Computed values

Q: What does a mean-field microkinetic model on rev-vdW-DF2 (worse than guessing on published processes) give for thermal ALD of Ni on an Ni(111) substrate with sequential NiCp(NO), NH<sub>3</sub> and H<sub>2</sub> exposures in that order (doses: 10 Pa for 2 s then 100 Pa for 10 s then 100 Pa for 10 s, with 5 s purges) (remark: this model missed its lab check; may miss an oxide, with no Hubbard U; the model has no sink for the precursor's carbon, so any that stays limits growth; self-limited growth, with solid C favoured)?
A: The net Ni growth per cycle (200 °C) is 0.21 atoms/nm².